Relaxed structures from a DFT study of Ru on B's site in Al7BN8 (Cm)

They can include metastable forms and reference structures, such as a clean host or a free molecule. Learned potentials proposed many of the starting structures, and made any amorphous part.

A periodic cell (Al42B5N48Ru, charge -4, net moment 1 μB), relaxed in HSE06 with forces of up to 0.15 eV/Å left:
96
Lattice="9.7657 0 0.0055 4.8829 -9.1373 0.0027 -0.0177 0 -10.5579" pbc="T T T"
Al 4.886 -9.135 -10.551
Al 5.007 -6.068 -10.518
Al 9.698 -6.121 -10.508
N 12.89 -6.058 -10.506
N 8.01 -3.074 -10.516
Al 9.892 -3.067 -10.524
Al 4.806 -3.004 -10.503
Al 5.008 0.001 -10.534
N 10.43 -7.605 -9.665
N 5.569 -1.523 -9.676
N 10.335 -1.515 -9.657
Al 7.375 -7.774 -9.566
N 5.458 -7.623 -9.648
Al 12.276 -7.573 -9.635
Al 7.354 -4.569 -9.606
N 10.349 -4.611 -9.607
Al 2.482 -4.546 -9.599
N 5.46 -4.519 -9.607
Al 7.409 -1.557 -9.64
Al 2.493 -1.381 -9.583
N 3.303 -2.221 -8.184
N 8.123 -7.063 -8.074
Al 4.927 -7.579 -7.852
Al 9.836 -7.627 -7.877
Al 4.961 -1.522 -7.892
N 12.765 -7.476 -7.793
Al 9.789 -4.606 -7.83
Al 4.882 -4.51 -7.832
N 7.886 -4.305 -7.755
N 7.899 -1.664 -7.795
Al 9.843 -1.533 -7.848
N 2.988 -4.847 -7.742
Ru 2.779 -0.103 -7.424
N 5.302 -9.119 -7.007
N 10.61 -6.108 -6.978
B 12.204 -6.134 -7.026
N 5.511 -6.042 -6.985
Al 7.349 -5.941 -6.961
Al 2.47 -3.177 -6.964
N 10.399 -3.081 -6.981
N 5.747 -3.03 -6.979
B 7.333 -3.006 -7.03
N 10.466 -9.136 -6.944
Al 7.46 -0.004 -6.948
Al 4.872 -6.087 -5.268
Al 9.891 -6.103 -5.254
N 12.758 -6.12 -5.344
Al 5.015 -3.032 -5.258
N 7.882 -3.022 -5.346
Al 9.759 -3.044 -5.266
Al 4.992 -9.133 -5.241
N 8.007 -6.049 -5.232
N 3.134 -3.091 -5.236
Al 4.883 -0.002 -5.219
N 7.984 0.001 -5.167
N 7.994 -9.126 -4.833
Al 2.497 -4.575 -4.35
N 5.483 -7.572 -4.335
N 10.404 -7.604 -4.315
Al 12.259 -7.64 -4.317
Al 7.373 -7.536 -4.312
N 5.499 -4.584 -4.341
Al 7.379 -4.563 -4.342
N 10.38 -4.55 -4.342
Al 2.492 -1.589 -4.338
N 10.366 -1.558 -4.336
N 5.525 -1.531 -4.317
Al 7.38 -1.497 -4.321
Al 4.953 -7.611 -2.562
Al 9.813 -7.592 -2.561
Al 4.945 -4.551 -2.563
Al 9.828 -4.583 -2.565
Al 4.928 -1.544 -2.566
Al 9.839 -1.52 -2.563
N 12.806 -7.742 -2.469
N 7.896 -7.383 -2.482
N 7.921 -4.643 -2.52
N 3.038 -4.494 -2.531
N 3.01 -1.747 -2.5
N 7.926 -1.389 -2.473
Al 2.513 0 -1.807
N 5.552 -9.134 -1.73
N 10.601 -9.135 -1.743
B 12.23 -9.134 -1.699
N 5.688 -6.075 -1.726
B 7.347 -6.097 -1.673
N 10.413 -6.087 -1.679
Al 12.256 -6.089 -1.662
N 10.569 -3.06 -1.734
B 2.464 -3.039 -1.693
N 5.528 -3.046 -1.679
Al 7.37 -3.04 -1.665
N 7.828 -6.077 -0.169
N 2.941 -3.06 -0.203
N 12.78 -9.13 -0.126
N 3.185 0 -0.142

A periodic cell (Al42B5N48Ru, charge -3), relaxed in HSE06:
96
Lattice="9.7657 0 0.0055 4.8829 -9.1373 0.0027 -0.0177 0 -10.5579" pbc="T T T"
Al 0.013 0 -10.557
Al 5.01 -6.077 -10.52
Al 9.709 -6.11 -10.531
N 12.894 -6.074 -10.511
N 8.012 -3.063 -10.514
Al 9.894 -3.059 -10.518
Al 4.824 -3.026 -10.535
Al 5.006 0 -10.543
N 10.432 -7.599 -9.68
N 5.551 -1.537 -9.683
Al 7.384 -7.703 -9.614
N 5.472 -7.63 -9.64
Al 12.282 -7.586 -9.645
Al 2.48 -4.574 -9.605
Al 7.361 -4.559 -9.603
N 10.349 -4.611 -9.606
N 5.465 -4.524 -9.61
Al 7.4 -1.551 -9.648
N 10.355 -1.506 -9.637
Al 2.501 -1.431 -9.615
N 8.111 -7.05 -8.093
N 3.234 -2.108 -8.109
Al 9.844 -7.541 -7.912
Al 4.961 -1.599 -7.916
Al 4.94 -7.612 -7.845
N 12.758 -7.513 -7.785
N 3.003 -4.843 -7.751
Al 4.901 -4.552 -7.833
Al 9.786 -4.586 -7.83
N 7.876 -1.627 -7.789
Al 9.825 -1.525 -7.842
N 7.885 -4.298 -7.75
Ru 2.917 -0.011 -7.285
N 5.53 -9.136 -7.033
N 5.515 -6.07 -6.982
N 10.619 -6.09 -6.978
B 12.217 -6.124 -7.003
Al 7.352 -5.943 -6.953
Al 2.469 -3.196 -6.955
N 10.398 -3.068 -6.98
N 5.737 -3.048 -6.981
B 7.332 -3.014 -7.005
N 5.387 -0.001 -7.004
Al 7.316 -0.002 -6.969
N 12.755 -6.114 -5.364
N 7.874 -3.024 -5.368
Al 4.871 -6.088 -5.267
Al 9.886 -6.102 -5.251
Al 9.755 -3.05 -5.265
Al 5.004 -3.036 -5.254
Al 0.137 0 -5.279
N 8.005 -6.049 -5.224
N 3.123 -3.089 -5.227
Al 4.829 -0.001 -5.193
N 7.981 -0.001 -5.237
N 7.976 -9.136 -4.711
N 5.467 -7.577 -4.341
N 10.412 -7.612 -4.335
Al 12.269 -7.646 -4.339
Al 7.358 -7.525 -4.287
Al 2.495 -4.578 -4.343
N 5.497 -4.586 -4.345
Al 7.377 -4.56 -4.34
N 10.38 -4.552 -4.342
Al 2.475 -1.611 -4.292
N 10.35 -1.56 -4.339
N 5.529 -1.525 -4.338
Al 7.387 -1.493 -4.342
Al 4.953 -7.618 -2.564
Al 9.815 -7.592 -2.575
Al 4.948 -4.559 -2.567
Al 9.831 -4.579 -2.565
Al 4.931 -1.545 -2.578
Al 9.837 -1.52 -2.561
N 12.804 -7.755 -2.486
N 7.898 -7.372 -2.462
N 7.923 -4.641 -2.519
N 3.041 -4.497 -2.523
N 3.015 -1.764 -2.466
N 7.923 -1.383 -2.49
Al 2.523 0 -1.797
N 5.711 0.001 -1.751
N 5.691 -6.078 -1.725
B 7.351 -6.089 -1.677
N 10.421 -6.088 -1.694
Al 12.262 -6.101 -1.671
N 10.574 -3.059 -1.723
B 2.469 -3.048 -1.681
N 5.538 -3.049 -1.697
Al 7.379 -3.035 -1.674
N 0.677 0.001 -1.732
B 7.348 0 -1.717
N 7.833 -6.065 -0.168
N 2.95 -3.072 -0.175
N 8.051 -9.136 -0.094
N 7.9 0 -0.134

A periodic cell (Al42B5N48Ru, charge -2, net moment 1 μB), relaxed in HSE06:
96
Lattice="9.7657 0 0.0055 4.8829 -9.1373 0.0027 -0.0177 0 -10.5579" pbc="T T T"
Al 4.888 -9.136 -10.549
Al 5.001 -6.079 -10.524
Al 9.727 -6.103 -10.537
N 12.892 -6.081 -10.518
N 8.008 -3.058 -10.523
Al 9.879 -3.067 -10.527
Al 4.845 -3.039 -10.546
Al 5.005 0 -10.537
Al 7.367 -7.61 -9.667
N 10.423 -7.6 -9.673
Al 2.472 -1.542 -9.714
N 5.546 -1.542 -9.687
Al 7.397 -1.549 -9.655
N 5.474 -7.63 -9.632
Al 12.277 -7.588 -9.646
Al 2.479 -4.596 -9.614
N 10.353 -4.608 -9.609
N 5.469 -4.531 -9.612
Al 7.36 -4.539 -9.608
N 10.35 -1.514 -9.64
N 8.088 -7.167 -8.074
N 3.204 -1.988 -8.124
Al 9.855 -7.546 -7.9
Al 4.985 -1.613 -7.919
Al 4.935 -7.62 -7.837
N 12.755 -7.51 -7.786
N 3.014 -4.817 -7.763
Al 4.918 -4.577 -7.834
Al 9.797 -4.577 -7.831
N 7.891 -4.324 -7.757
N 7.866 -1.635 -7.794
Al 9.809 -1.534 -7.843
Ru 2.873 -0.081 -7.095
N 5.525 -6.087 -6.982
N 10.617 -6.085 -6.981
B 12.219 -6.112 -6.995
Al 7.365 -5.978 -6.965
Al 2.478 -3.167 -6.983
N 5.73 -3.063 -6.986
N 10.405 -3.062 -6.986
B 7.333 -3.029 -7.002
N 0.634 -0.016 -7.019
N 5.382 -0.014 -6.996
Al 7.319 -0.005 -6.964
N 12.756 -6.102 -5.377
N 7.873 -3.024 -5.381
Al 5.004 -9.134 -5.26
Al 4.875 -6.089 -5.269
Al 5.003 -3.034 -5.253
Al 9.761 -3.042 -5.268
Al 9.74 -9.13 -5.17
N 12.856 -9.135 -5.23
N 8.007 -6.059 -5.229
Al 9.888 -6.095 -5.248
N 3.121 -3.058 -5.244
N 7.963 -9.109 -4.799
Al 2.495 -4.557 -4.361
N 5.497 -4.585 -4.351
Al 7.378 -4.564 -4.353
N 5.465 -7.575 -4.332
N 10.416 -7.604 -4.327
Al 12.274 -7.636 -4.339
Al 7.355 -7.518 -4.269
N 10.381 -4.544 -4.348
Al 2.476 -1.585 -4.288
N 10.353 -1.553 -4.333
N 5.527 -1.523 -4.332
Al 7.388 -1.493 -4.341
Al 4.951 -7.619 -2.556
Al 9.827 -7.586 -2.568
Al 4.954 -4.559 -2.575
Al 9.835 -4.576 -2.573
Al 4.944 -1.546 -2.571
Al 9.84 -1.514 -2.557
N 12.804 -7.75 -2.486
N 7.923 -4.655 -2.524
N 3.041 -4.475 -2.533
N 3.026 -1.727 -2.459
N 7.924 -1.381 -2.49
N 7.908 -7.393 -2.443
N 5.562 -9.134 -1.715
Al 7.405 -9.129 -1.734
N 10.588 -9.134 -1.74
B 12.231 -9.135 -1.71
N 5.697 -6.077 -1.724
B 7.354 -6.073 -1.686
N 10.427 -6.08 -1.696
Al 12.266 -6.093 -1.681
B 2.471 -3.064 -1.706
N 5.544 -3.052 -1.703
N 10.581 -3.057 -1.726
Al 7.383 -3.038 -1.685
N 7.846 -6.046 -0.168
N 2.964 -3.097 -0.193
N 12.778 -9.136 -0.129
N 3.142 0 0.002

A periodic cell (Al42B5N48Ru, net moment 3 μB), relaxed in HSE06:
96
Lattice="9.7657 0 0.0055 4.8829 -9.1373 0.0027 -0.0177 0 -10.5579" pbc="T T T"
Al 5.004 -6.08 -10.543
N 12.9 -6.092 -10.535
Al 9.883 -3.062 -10.541
N 8.014 -3.048 -10.538
N 3.123 0.001 -10.524
Al 5.007 -0.001 -10.547
Al 7.363 -7.582 -9.716
N 10.409 -7.59 -9.68
Al 12.271 -7.591 -9.671
Al 2.474 -1.558 -9.738
N 5.522 -1.551 -9.682
Al 7.385 -1.548 -9.676
N 5.48 -7.631 -9.641
Al 2.482 -4.619 -9.641
N 10.363 -4.602 -9.622
N 5.481 -4.538 -9.625
Al 7.365 -4.523 -9.637
N 10.36 -1.51 -9.64
N 8.036 -7.333 -8.003
N 3.139 -1.803 -8.019
Al 4.907 -7.593 -7.87
Al 9.892 -7.527 -7.915
Al 4.934 -4.593 -7.852
Al 5.013 -1.612 -7.917
Al 9.781 -1.554 -7.868
N 12.745 -7.51 -7.798
N 3.024 -4.787 -7.788
Al 9.816 -4.552 -7.848
N 7.905 -4.351 -7.783
N 7.856 -1.629 -7.801
Ru 2.73 -0.029 -7.085
N 5.53 -6.099 -6.993
N 10.609 -6.068 -6.995
B 12.22 -6.095 -6.997
Al 7.366 -5.973 -6.976
Al 2.482 -3.172 -6.978
N 5.721 -3.072 -6.999
B 7.335 -3.044 -7
N 10.413 -3.044 -6.992
N 0.676 -0.007 -7.024
N 5.341 -0.001 -6.998
Al 7.307 0 -6.974
N 12.753 -6.097 -5.398
N 7.87 -3.038 -5.402
Al 4.878 -6.093 -5.275
Al 9.893 -6.091 -5.25
N 3.127 -3.046 -5.253
Al 5.01 -3.048 -5.253
Al 9.762 -3.046 -5.272
N 7.97 0 -5.255
N 8.01 -6.087 -5.248
Al 0.099 -0.004 -5.238
Al 4.903 -0.001 -5.157
N 7.947 -9.127 -4.967
Al 2.5 -4.551 -4.365
N 5.502 -4.596 -4.361
Al 7.383 -4.585 -4.363
N 10.385 -4.542 -4.358
N 5.475 -7.587 -4.344
N 10.413 -7.609 -4.332
Al 12.277 -7.633 -4.346
Al 7.361 -7.534 -4.269
Al 2.483 -1.593 -4.276
N 10.363 -1.552 -4.341
N 5.529 -1.529 -4.336
Al 7.393 -1.504 -4.349
Al 4.957 -7.624 -2.562
Al 9.847 -7.588 -2.564
Al 4.964 -4.564 -2.584
Al 9.846 -4.575 -2.582
Al 4.963 -1.549 -2.566
Al 9.843 -1.515 -2.559
N 12.811 -7.752 -2.502
N 7.927 -7.433 -2.458
N 7.93 -4.68 -2.53
N 3.048 -4.457 -2.534
N 3.044 -1.701 -2.464
N 7.93 -1.387 -2.506
Al 7.406 -9.135 -1.708
N 5.715 -6.085 -1.736
B 7.359 -6.07 -1.708
N 10.441 -6.078 -1.712
Al 12.278 -6.092 -1.7
B 2.476 -3.071 -1.714
N 5.558 -3.059 -1.716
N 10.598 -3.054 -1.733
Al 7.395 -3.046 -1.704
N 0.684 0 -1.719
N 5.713 0 -1.745
B 7.353 -0.001 -1.725
N 7.865 -6.045 -0.165
N 2.982 -3.097 -0.172
N 7.888 -0.001 -0.139
Al 9.766 -6.086 -0.007
Al 4.883 -3.056 -0.011
Al 0.017 -0.001 -0.006

A periodic cell (Al42B5N48Ru, net moment 1 μB), relaxed in HSE06 with forces of up to 0.16 eV/Å left:
96
Lattice="9.7657 0 0.0055 4.8829 -9.1373 0.0027 -0.0177 0 -10.5579" pbc="T T T"
Al 5.001 -6.082 -10.54
N 12.897 -6.092 -10.536
Al 9.882 -3.059 -10.54
N 8.014 -3.049 -10.539
N 3.116 -0.002 -10.505
Al 5.006 0 -10.542
Al 7.357 -7.577 -9.707
N 10.403 -7.587 -9.675
Al 12.269 -7.59 -9.667
Al 2.47 -1.573 -9.733
N 5.527 -1.55 -9.685
Al 7.389 -1.548 -9.672
N 5.48 -7.63 -9.634
Al 2.484 -4.617 -9.641
N 10.366 -4.599 -9.624
N 5.48 -4.538 -9.627
Al 7.364 -4.52 -9.636
N 10.36 -1.51 -9.638
N 8.036 -7.364 -7.967
N 3.158 -1.82 -8.021
Al 4.908 -7.601 -7.857
Al 9.898 -7.531 -7.903
Al 4.935 -4.592 -7.851
Al 5.015 -1.621 -7.918
Al 9.788 -1.546 -7.859
N 12.744 -7.508 -7.798
N 3.025 -4.792 -7.789
Al 9.818 -4.552 -7.849
N 7.908 -4.36 -7.784
N 7.86 -1.64 -7.803
Ru 2.765 -0.037 -7.068
N 5.53 -6.098 -6.991
N 10.61 -6.066 -6.991
B 12.219 -6.097 -6.997
Al 7.364 -5.977 -6.97
Al 2.481 -3.175 -6.986
N 5.727 -3.078 -6.996
B 7.337 -3.049 -7.001
N 10.414 -3.046 -6.991
N 0.659 -0.008 -7.024
N 5.363 -0.008 -7.007
Al 7.317 -0.006 -6.981
N 12.752 -6.096 -5.396
N 7.87 -3.037 -5.398
N 12.846 -9.136 -5.251
Al 4.877 -6.092 -5.274
N 3.125 -3.045 -5.258
Al 5.01 -3.046 -5.254
Al 9.762 -3.041 -5.272
Al 4.975 -9.136 -5.248
Al 9.796 -9.132 -5.177
N 8.009 -6.079 -5.245
Al 9.892 -6.087 -5.248
N 7.937 -9.116 -5.044
N 5.499 -4.594 -4.36
Al 7.381 -4.58 -4.359
Al 2.499 -4.549 -4.367
N 10.384 -4.538 -4.357
N 5.474 -7.586 -4.342
N 10.407 -7.61 -4.334
Al 12.274 -7.632 -4.347
Al 7.356 -7.527 -4.281
Al 2.477 -1.592 -4.292
N 5.521 -1.52 -4.338
Al 7.39 -1.501 -4.349
N 10.362 -1.545 -4.342
Al 4.956 -7.624 -2.561
Al 9.849 -7.588 -2.563
Al 4.964 -4.561 -2.584
Al 9.846 -4.573 -2.582
Al 4.966 -1.546 -2.567
Al 9.841 -1.511 -2.561
N 12.809 -7.751 -2.503
N 7.926 -7.446 -2.463
N 7.93 -4.682 -2.526
N 3.048 -4.454 -2.536
N 3.043 -1.685 -2.474
N 7.928 -1.385 -2.505
N 5.563 -9.136 -1.71
Al 7.4 -9.134 -1.693
N 10.593 -9.135 -1.74
B 12.235 -9.136 -1.719
N 5.713 -6.085 -1.733
B 7.358 -6.076 -1.709
N 10.44 -6.077 -1.712
Al 12.277 -6.091 -1.701
B 2.475 -3.066 -1.722
N 5.557 -3.057 -1.717
Al 7.394 -3.045 -1.703
N 10.597 -3.05 -1.734
N 7.867 -6.049 -0.16
N 2.984 -3.095 -0.18
N 7.886 0 -0.138
Al 9.769 -6.084 -0.005
Al 4.885 -3.053 -0.01
Al 0.015 0.001 0.001

A periodic cell (Al42B5N48Ru, charge +3, net moment 2 μB), relaxed in DD-RSH-CAM with forces of up to 0.16 eV/Å left:
96
Lattice="9.7657 0 0.0055 4.8829 -9.1373 0.0027 -0.0177 0 -10.5579" pbc="T T T"
Al 4.994 -6.073 -10.551
N 12.895 -6.096 -10.538
Al 9.877 -3.067 -10.548
N 8.012 -3.043 -10.54
N 3.12 -0.001 -10.534
Al 5.007 -0.001 -10.549
Al 7.333 -7.603 -9.791
Al 2.451 -1.537 -9.793
N 10.372 -7.585 -9.659
Al 12.249 -7.588 -9.692
Al 2.477 -4.626 -9.657
Al 7.36 -4.515 -9.654
N 5.488 -1.554 -9.662
Al 7.365 -1.552 -9.695
N 5.48 -7.635 -9.638
N 10.367 -4.596 -9.626
N 5.484 -4.544 -9.629
N 10.362 -1.504 -9.635
N 7.978 -7.584 -7.887
Al 9.992 -7.565 -7.885
Al 4.865 -7.525 -7.908
Al 4.946 -4.588 -7.866
Al 9.828 -4.553 -7.862
N 3.095 -1.555 -7.89
Al 5.108 -1.574 -7.887
Al 9.747 -1.616 -7.906
N 12.744 -7.499 -7.804
N 3.034 -4.742 -7.801
N 7.917 -4.398 -7.797
N 7.859 -1.641 -7.807
N 5.535 -6.102 -6.995
N 10.595 -6.062 -6.992
B 12.215 -6.081 -6.976
N 5.711 -3.076 -6.996
B 7.333 -3.056 -6.979
N 10.418 -3.038 -6.992
N 0.729 -0.003 -7.012
Ru 2.603 -0.001 -7.021
N 5.449 0 -6.989
Al 7.359 -0.001 -6.975
Al 7.349 -5.949 -6.94
Al 2.466 -3.189 -6.943
N 12.745 -6.095 -5.405
N 7.861 -3.044 -5.408
Al 4.869 -6.088 -5.271
N 8.011 -6.091 -5.251
Al 9.752 -3.051 -5.268
N 3.128 -3.049 -5.254
Al 9.896 -6.079 -5.239
Al 5.013 -3.06 -5.243
Al 0.052 -0.001 -5.161
N 3.035 -0.002 -5.228
Al 5.012 -0.001 -5.197
N 7.971 -0.001 -5.25
Al 2.493 -4.557 -4.351
N 5.497 -4.603 -4.358
N 10.38 -4.536 -4.355
N 5.491 -7.592 -4.348
N 10.385 -7.617 -4.337
Al 12.262 -7.629 -4.341
Al 7.346 -7.476 -4.251
Al 7.376 -4.582 -4.349
Al 2.463 -1.664 -4.254
N 5.502 -1.523 -4.34
Al 7.38 -1.511 -4.343
N 10.374 -1.548 -4.345
Al 4.948 -7.623 -2.551
Al 9.856 -7.595 -2.553
Al 4.962 -4.558 -2.577
Al 9.845 -4.581 -2.574
Al 4.973 -1.545 -2.556
N 12.806 -7.745 -2.514
N 7.934 -7.474 -2.482
N 7.924 -4.698 -2.521
N 3.042 -4.441 -2.524
N 3.051 -1.667 -2.485
Al 9.832 -1.517 -2.549
N 7.924 -1.395 -2.516
N 5.719 -6.089 -1.736
B 7.343 -6.058 -1.716
N 10.439 -6.083 -1.713
Al 12.272 -6.089 -1.701
B 2.46 -3.081 -1.718
N 5.556 -3.056 -1.716
Al 7.389 -3.05 -1.703
N 10.602 -3.05 -1.733
N 0.673 -0.001 -1.715
Al 2.506 -0.001 -1.715
N 5.714 -0.001 -1.739
B 7.342 -0.002 -1.729
N 7.872 -6.058 -0.14
N 2.989 -3.083 -0.142
N 7.869 -0.002 -0.135
Al 9.773 -6.076 -0.013
Al 4.89 -3.065 -0.016
Al 9.757 -0.001 -0.009

A periodic cell (Al42B5N48Ru, charge +2, net moment 1 μB), relaxed in DD-RSH-CAM:
96
Lattice="9.7657 0 0.0055 4.8829 -9.1373 0.0027 -0.0177 0 -10.5579" pbc="T T T"
Al 4.996 -6.078 -10.547
N 12.896 -6.092 -10.54
Al 9.88 -3.059 -10.544
N 8.014 -3.044 -10.543
N 3.119 -0.001 -10.528
Al 5.007 -0.001 -10.547
Al 7.336 -7.6 -9.764
Al 2.456 -1.539 -9.756
N 10.385 -7.584 -9.667
Al 12.258 -7.587 -9.684
Al 2.48 -4.621 -9.657
Al 7.363 -4.516 -9.655
N 5.503 -1.552 -9.669
Al 7.374 -1.551 -9.686
N 5.474 -7.634 -9.637
N 10.368 -4.595 -9.629
N 5.485 -4.542 -9.632
N 10.359 -1.502 -9.634
Al 4.886 -7.561 -7.881
Al 9.957 -7.553 -7.895
N 8.005 -7.546 -7.932
Al 4.948 -4.591 -7.864
Al 9.832 -4.544 -7.862
N 3.127 -1.589 -7.926
Al 5.068 -1.582 -7.897
Al 9.772 -1.574 -7.878
N 12.747 -7.498 -7.804
N 3.035 -4.741 -7.802
N 7.919 -4.396 -7.8
N 7.863 -1.639 -7.806
Ru 7.551 -9.122 -6.981
N 10.3 -9.135 -6.987
N 5.54 -6.1 -6.998
N 10.6 -6.061 -6.997
B 12.217 -6.079 -6.987
Al 7.361 -5.974 -6.966
Al 2.478 -3.156 -6.97
N 5.718 -3.075 -7.002
B 7.334 -3.053 -6.99
N 10.421 -3.036 -6.994
N 0.701 0 -7.012
Al 7.345 0 -6.979
N 12.749 -6.094 -5.405
N 7.865 -3.044 -5.408
Al 4.876 -6.09 -5.277
N 8.011 -6.095 -5.259
Al 5.013 -3.057 -5.25
N 3.128 -3.046 -5.261
Al 9.758 -3.048 -5.274
N 7.963 0 -5.251
Al 9.897 -6.081 -5.246
Al 0.06 0.001 -5.202
N 3.028 -0.007 -5.165
Al 4.99 0 -5.189
Al 2.496 -4.552 -4.362
N 5.498 -4.601 -4.361
Al 7.378 -4.586 -4.359
N 10.381 -4.537 -4.359
N 5.486 -7.592 -4.348
N 10.389 -7.614 -4.336
Al 12.265 -7.629 -4.345
Al 7.347 -7.49 -4.258
Al 2.46 -1.652 -4.261
N 5.507 -1.524 -4.339
Al 7.383 -1.509 -4.347
N 10.365 -1.546 -4.345
Al 4.95 -7.624 -2.557
Al 9.855 -7.592 -2.554
Al 4.964 -4.56 -2.582
Al 9.846 -4.577 -2.579
Al 4.972 -1.546 -2.558
Al 9.832 -1.513 -2.554
N 12.806 -7.744 -2.513
N 7.933 -7.47 -2.48
N 7.926 -4.695 -2.527
N 3.044 -4.442 -2.529
N 3.049 -1.67 -2.484
N 7.924 -1.393 -2.515
N 5.717 -6.088 -1.737
B 7.346 -6.065 -1.714
N 10.439 -6.079 -1.715
Al 12.273 -6.087 -1.702
B 2.463 -3.073 -1.716
N 5.556 -3.058 -1.718
Al 7.39 -3.05 -1.705
N 10.6 -3.048 -1.734
N 0.673 0 -1.717
Al 2.507 -0.002 -1.705
N 5.712 0 -1.741
B 7.345 -0.001 -1.726
N 7.872 -6.058 -0.146
N 2.989 -3.079 -0.147
N 7.875 -0.001 -0.138
Al 9.774 -6.078 -0.013
Al 4.891 -3.059 -0.015
Al 9.765 -0.001 -0.005

A periodic cell (Al42B5N48Ru, charge +1), relaxed in DD-RSH-CAM:
96
Lattice="9.7657 0 0.0055 4.8829 -9.1373 0.0027 -0.0177 0 -10.5579" pbc="T T T"
Al 4.999 -6.081 -10.543
N 12.897 -6.091 -10.54
Al 9.882 -3.057 -10.54
N 8.014 -3.045 -10.543
N 3.119 0 -10.52
Al 5.007 0 -10.544
Al 7.348 -7.591 -9.737
N 10.395 -7.585 -9.672
Al 12.262 -7.586 -9.677
Al 2.481 -4.62 -9.653
N 5.511 -1.552 -9.675
Al 7.378 -1.552 -9.68
Al 2.465 -1.547 -9.739
N 5.478 -7.632 -9.636
N 10.367 -4.596 -9.628
N 5.485 -4.541 -9.631
Al 7.364 -4.517 -9.65
N 10.361 -1.505 -9.633
Al 4.892 -7.585 -7.869
N 8.021 -7.485 -7.944
Al 9.929 -7.548 -7.9
Al 4.944 -4.595 -7.86
Al 9.827 -4.543 -7.857
N 3.138 -1.651 -7.946
Al 5.046 -1.589 -7.902
Al 9.774 -1.553 -7.867
N 12.743 -7.497 -7.803
N 3.031 -4.748 -7.8
N 7.914 -4.39 -7.797
N 7.857 -1.64 -7.805
Ru 7.575 -9.136 -7.024
N 5.534 -6.101 -6.997
N 10.601 -6.061 -6.998
B 12.214 -6.083 -6.992
Al 7.362 -5.987 -6.975
Al 2.479 -3.149 -6.978
N 5.718 -3.076 -7.002
B 7.332 -3.051 -6.994
N 10.416 -3.036 -6.995
N 0.653 -0.001 -7.011
N 5.399 0 -6.994
Al 7.334 0 -6.975
N 12.751 -6.091 -5.403
N 7.868 -3.045 -5.406
Al 4.877 -6.093 -5.277
N 8.007 -6.097 -5.256
Al 5.01 -3.051 -5.252
N 3.124 -3.041 -5.259
Al 9.76 -3.044 -5.274
Al 9.893 -6.086 -5.248
Al 0.068 0 -5.228
Al 4.95 0 -5.183
N 7.958 0 -5.247
N 3.058 0 -5.119
N 5.497 -4.598 -4.362
Al 7.378 -4.591 -4.364
Al 2.495 -4.546 -4.366
N 10.38 -4.539 -4.359
N 5.479 -7.592 -4.346
N 10.398 -7.611 -4.334
Al 12.266 -7.63 -4.347
Al 7.352 -7.526 -4.276
Al 2.469 -1.611 -4.278
N 5.515 -1.526 -4.337
Al 7.384 -1.507 -4.349
N 10.362 -1.545 -4.343
Al 4.954 -7.625 -2.561
Al 9.853 -7.59 -2.559
Al 4.964 -4.561 -2.584
Al 9.847 -4.576 -2.581
Al 4.97 -1.547 -2.563
Al 9.837 -1.512 -2.559
N 12.808 -7.745 -2.509
N 7.931 -7.464 -2.478
N 7.927 -4.692 -2.528
N 3.045 -4.445 -2.531
N 3.047 -1.673 -2.481
N 7.926 -1.392 -2.511
N 5.716 -6.087 -1.735
B 7.35 -6.07 -1.714
N 10.44 -6.077 -1.715
Al 12.275 -6.088 -1.703
B 2.467 -3.068 -1.717
N 5.557 -3.059 -1.718
Al 7.391 -3.049 -1.705
N 10.599 -3.049 -1.732
N 0.676 0.001 -1.716
Al 2.511 0 -1.7
N 5.712 0.001 -1.741
B 7.348 0 -1.722
N 7.872 -6.055 -0.15
N 2.989 -3.083 -0.153
N 7.881 0 -0.135
Al 9.774 -6.08 -0.011
Al 4.891 -3.057 -0.014
Al 0.008 0 -0.006
